First-principles data

amorphous mixed oxide of indium, gallium and zinc in the atomic proportions 4:2:3, In atom (bonded to 5 O and 1 H; to 6 O without the defect; 2.16 Å from the defect) at an O vacancy holding two H (charge 0; as two H on metals; the missing O was bonded to 4 In; nearest metals In at 2.1 Å, In at 2.2 Å, In at 2.6 Å, In at 2.6 Å and In at 3.3 Å); r2SCAN (remark: such values missed their lab check, which had only other elements; a learned potential made the glass); C_Q(¹¹⁵In): -187 MHz; electric field gradient asymmetry parameter: 0.56
GaN (wurtzite), In content 33.3% of cation sites, uniform switching path through layered-hexagonal, (0001) film, ε$_{biax}$ = 0%, one quasirandom Ga$_{32}$In$_{16}$N$_{48}$ cell; PBEsol (remark: not checked against measurements); transition-state energy for polarization switching, relative to the initial polar state: 497.9 meV per formula unit; energy difference between the reversed and initial states at fixed dopant positions: 0.1 meV per formula unit; spontaneous polarisation along c, taken as half the switched charge: 123.9 μC cm⁻²
amorphous InGaZnO4 (cooled at 270 K/ps), In atom (bonded to 6 O; 3.82 Å from the defect) at interstitial H (charge -1; as H on metal; nearest metals In at 1.8 Å, In at 1.9 Å, In at 2.6 Å, Zn at 3.2 Å and In at 3.6 Å); r2SCAN (remark: not checked against measurements; a learned potential made the glass; usually not the lowest form at this charge; without the cell's charged background, about 0.2 eV higher per unit of positive charge; with the core hole its sign may differ); initial-state In 1s core-level binding energy shift relative to the In average in the defect-free film: 0.07 eV; initial-state In 1s core-level binding energy shift relative to the same atom in the defect-free structure: -0.08 eV
4H-silicon carbide (space group P6$_3$mc, #186), gold dopant on a silicon site, Si_h site, net magnetic moment 2 μB when the charge is -1 and 1 μB when it is -2; DD-r²SCAN (remark: such values missed their lab check); classical (Franck-Condon) emission energy for radiative electron capture at charge -1: 0.92 eV; optical ionization energy (vertical) for electron detrapping from charge -2: 1.46 eV; vertical emission energy for radiative hole capture at charge state -2: 2.04 eV; Franck-Condon photoionization energy for hole release from charge -1: 2.58 eV
sphalerite-structure Al$_{0.83}$Sc$_{0.17}$N:Y (2.08 at.% of cations), cell and ions relaxed to zero stress, single Al$_{39}$Sc$_8$YN$_{48}$ SQS cell; r²SCAN+rVV10 (remark: not checked against measurements); lattice constant a: 4.466 Å
a single In adatom on Cu(111), unreacted with the surface; r²SCAN+rVV10 (remark: this method missed its lab check); atomic binding energy to the surface, referenced to the atom in vacuum (positive if bound): 2.93 eV
the gas-phase protolysis Rh(MeCp)(chd) + HCl → Rh(chd)Cl + MeCpH, MeCpH: 1-methylcyclopentadiene, chd: 1,3-cyclohexadiene; ωB97X-D3(BJ); molar reaction entropy Δ$_r$S at T = 298 K and p = 1 bar: 51.9 J/(mol K); zero-point energy correction to the reaction enthalpy: 8.0 kJ mol⁻¹
surface-hydroxylated m-HfO$_2$($\bar{1}$11) (2.3 OH_t and 2.3 OH_br per nm²), surface Hf atom (bonded to 6 O, and to O of the adsorbate; 1.7 Å below the adsorbate-free surface's top heavy atom) beside adsorbed atomic O, adsorption density 0.76 nm⁻²; HSE06 ΔSCF on r²SCAN+rVV10 geometries (remark: its lab check passed, but had no case like this; less sure for a transition metal in a compound); ΔBE(Hf 4f7/2) vs. the substrate peak: 0.08 eV